Simulation summary

When Nb1 O6 Sr2 Ti1 (P4/mmm, tetragonal) is calculated with LDA, the atomic volume is 12.1 Å^3/atom.